* rhombohedral ZnInAsTe [R3m, No. 160], V<sub>Te</sub><sup>0</sup> center: r²SCAN+rVV10 total magnetic moment difference (cell with one vacancy minus perfect cell) 0.00 μ_B
* tetragonal NaInTe<sub>2</sub> [I4/mcm, No. 140], V<sub>In</sub><sup>0</sup> center: r²SCAN+rVV10 total magnetic moment difference (cell with one vacancy minus perfect cell) 1 μ_B
* Hf5Al3C [P63/mcm], neutral Al vacancy: r²SCAN total magnetic moment difference (cell with one vacancy minus perfect cell) 0.00 μ_B
* orthorhombic YTiO<sub>3</sub>, V<sub>O</sub><sup>0</sup> center: r²SCAN total magnetic moment difference (cell with one vacancy minus perfect cell) 0.00 μ_B
* stannite Cu2HgSnSe4 [I-42m], neutral Cu vacancy: r²SCAN+rVV10 total magnetic moment difference (cell with one vacancy minus perfect cell) 0.00 μ_B
* orthorhombic ZnGa<sub>2</sub>GeN<sub>4</sub> [Pmn2<sub>1</sub>, No. 31], V<sub>N</sub><sup>0</sup> center: r²SCAN total magnetic moment difference (cell with one vacancy minus perfect cell) 1 μ_B
* hexagonal MnNb<sub>3</sub>Se<sub>6</sub> [P6<sub>3</sub>22, No. 182], V<sub>Se</sub><sup>0</sup> center: r²SCAN+rVV10 total magnetic moment difference (cell with one vacancy minus perfect cell) -0.45 μ_B
* rhombohedral Ca<sub>2</sub>Pd<sub>6</sub>Sb [R-3m, No. 166], V<sub>Ca</sub><sup>0</sup> center: r²SCAN total magnetic moment difference (cell with one vacancy minus perfect cell) 0.00 μ_B